Computed values

- YKS$_{2}$ (R-3m), biaxially strained by +1.5% in the (0001) plane: DFT (PBE) lattice strain perpendicular to the (0001) planes -0.931 %
- Ti6SeS5 (P-6m2), +0.75% biaxial strain in the (0001) plane: DFT (PBEsol) lattice strain perpendicular to the (0001) planes -0.491 %
- ordered In$_{0.5}$Ga$_{0.5}$P (P3m1), biaxially strained by -4.5% in the (0001) plane: DFT (PBEsol) lattice strain perpendicular to the (0001) planes 2.271 %
- MoZrN$_{2}$ (P-6m2), biaxially strained by -0.5% in the (0001) plane: DFT (PBEsol) lattice strain perpendicular to the (0001) planes 0.222 %